DFT results

| Crystal | System | Theory | Remark | ⁷¹Ga quadrupole coupling constant (C_Q) [MHz] | Asymmetry ηQ of the quadrupole coupling tensor |
|---|---|---|---|---|---|
| amorphous InGaZnO4 of low density (5.24 g/cm³) | Ga atom (neighbours O at 1.82, 1.83 and 1.86 Å; H at 1.62 Å; nearest metal Ga at 3.06 Å; 1.62 Å from the defect) at an O vacancy holding two H (charge +2; as one H on metal and a hydroxyl; the missing O was bonded to 2 In and 1 Ga; nearest metals Ga at 1.8 Å, In at 2.3 Å, In at 2.4 Å, Ga at 3.2 Å and In at 3.4 Å) | LAK on r²SCAN geometries | such values missed their lab check; a learned potential made the glass | 10.3 | 0.85 |